According to r²SCAN ΔSCF, Hf on Al's site next to La on Al's site in alpha-Al2O3 in R-3c (charge +1, atom: Hf with 6 O at 2.01 to 2.07 Å, part of the defect) (remark: such values missed their lab check, which had only other elements; the frozen core may make Hf's shifts 10 to 20% too large) has a core-level Hf 4f binding-energy shift (relative to Hf on Al's site at charge +1) of -0.33 eV, an initial-state part of the Hf 4f shift (relative to Hf on Al's site at charge +1) of -0.32 eV and a final-state (screening) part of the Hf 4f shift (relative to Hf on Al's site at charge +1) of -0.01 eV. At the HSE06 ΔSCF level, a Hf atom (bonded to 5 O at 1.96 to 2.17 Å; 6.1 Å from the defect's centre; 1.2 Å into the monoclinic HfO2 from the interface) at an O vacancy with added 2 H (charge +4; 0.5 Å into the amorphous SiO2 from the interface) in a stack of monoclinic HfO2(001)/amorphous SiO2 stack (remark: atoms' shifts narrowly missed their lab check; one small model of the interface; atoms move off their sites; the passivant doesn't stay bonded at the defect; the frozen core made Hf's shifts 21% too large in test molecules) shows a core-level Hf 4f binding-energy shift (relative to the same atom without the defect) of 1.00 eV. At the HSE06 ΔSCF level, a Hf atom (bonded to 6 O at 2.03 to 2.22 Å; bonded to the added O; 0.6 Å into the amorphous HfO2 from the interface) at interstitial O (charge -2; 1.1 Å into the amorphous InGaZnO4 from the interface) in a stack of HfO2 on InGaZnO4 (both amorphous) (remark: atoms' shifts narrowly missed their lab check; one small model of the interface; includes a wider rearrangement of the stack; atoms move off their sites; the frozen core made Hf's shifts 21% too large in test molecules) shows a core-level Hf 4f binding-energy shift (relative to the mean line inside the amorphous HfO2 without the defect) of -0.49 eV. At the r²SCAN ΔSCF on HSE06 geometries level, a Hf atom (bonded to 6 O at 2.02 to 2.16 Å; 2.3 Å from the defect's centre; 6.5 Å into the orthorhombic Hf0.5Zr0.5O2 from the interface) at an O vacancy (charge +2; 5.9 Å into the orthorhombic Hf0.5Zr0.5O2 from the interface) in a stack of orthorhombic Hf0.5Zr0.5O2(100) on amorphous SiO2 (remark: atoms' shifts narrowly missed their lab check; one small model of the interface; the alloy is an ordered stand-in; the frozen core made Hf's shifts 21% too large in test molecules) shows a core-level Hf 4f binding-energy shift (relative to the mean line inside the orthorhombic Hf0.5Zr0.5O2 without the defect) of 0.32 eV.